Calculated properties

Crystal & Space group & Method & Remark & Magnetic moment [μ_B/atom] \\
\hline
CaCu$_{6}$O$_{8}$ & Fm$\bar{3}$m & DFT (r2SCAN) & the magnetic order is undecided & 0.1 \\
Zr$_{4}$N$_{3}$ & I4/mmm & DFT (r2SCAN) & - & 0.0 \\
indium monoantimonide-I & - & hybrid DFT (HSE06) & - & 0.0 \\
BaLaZnTl & F$\bar{4}$3m & DFT (r2SCAN) & - & 0.0 \\
thenardite-type cadmium orthosilicate & - & DFT (r2SCAN) & - & 0.0 \\
LiY$_{2}$MgSn$_{2}$Bi$_{2}$ & P$\bar{4}$m2 & DFT (r2SCAN) & - & 0.0 \\
GeSiAs2 & P63mc & r²SCAN+rVV10 & - & 0.0 \\
C15 CsBi$_{2}$ & - & r²SCAN+rVV10 & - & 0.0 \\
germanium(II) bromide & R$\bar{3}$m & r²SCAN+D4 & - & 0.0 \\
Zr$_{2}$Al$_{5}$Si & C2/m & DFT (r2SCAN) & - & 0.0 \\
Li$_{3}$Cu$_{3}$In$_{6}$Sn$_{2}$S$_{14}$ & P1 & r²SCAN+rVV10 & - & 0.0 \\
rubidium disilicate & P$\bar{4}$3m & DFT (r2SCAN) & - & 0.0 \\
Ti$_{4}$AlSiN$_{2}$ & Amm2 & DFT (r2SCAN) & the magnetic order is undecided & 0.0 \\
MoSb$_{2}$O$_{6}$ & Fmm2 & r²SCAN+U & - & 0.0 \\
Tl$_{4}$(TeO$_{3}$)$_{3}$ & R3 & hybrid DFT (HSE06) & - & 0.0 \\
Hf$_{2}$TiSnB$_{4}$ & P$\bar{6}$m2 & DFT (r2SCAN) & - & 0.0 \\